Calculated properties

RPBE at r2SCAN's lattice run on β-Si₃N₄, hydrogen–vacancy complex (Hᵢ–V_N), charge state +2, Cs symmetry finished: average distance between the defect H atom and 2 neighboring Si atoms = 1.744 Å
HSE06 on r2SCAN+rVV10 geometries run on AlN (wurtzite), Zn content 25% and Ti content 25% of cation sites, unstressed, one Al₂₄Zn₁₂Ti₁₂N₄₈ SQS, +P to −P along the lowest unconstrained path located, 48 f.u. switched (remark: not checked against measurements; may be too low) finished: activation barrier for ferroelectric switching = 73.7 meV per formula unit
LAK on r2SCAN geometries run on low-density amorphous InGaZnO₄ (4.75 g/cm³), O atom (bonded to 1 In, 1 Ga and 1 Zn; 3.32 Å from the defect) at interstitial H (charge +1; as a hydroxyl; nearest metals Ga at 2.2 Å, Zn at 2.3 Å, Zn at 2.4 Å, In at 3.1 Å and Ga at 3.1 Å) (remark: such values missed their lab check; a learned potential made the glass; includes a lasting rearrangement of the glass) finished: NQCC C_Q for ¹⁷O = 4.83 MHz
r²SCAN run on Si-terminated fluorite CoSi2(111) / 4 atomic planes of bcc Mo(110) / Si-terminated fluorite CoSi2(111) junction, bottom-up layer order, 8:15:8 surface meshes in the common cell, largest strain 3%, in-plane misorientation of close-packed rows 5° between layers 1 and 2 and 5° between layers 2 and 3, crystal axes of the two leads aligned (remark: an idealized interface) finished: interlayer spacing (between the Mo and the upper CoSi2) = 2.06 Å, minimum Mo-Si distance between the Mo layer and the top CoSi₂ layer = 2.38 Å, minimum Mo-Co distance between the Mo layer and the top CoSi₂ layer = 2.73 Å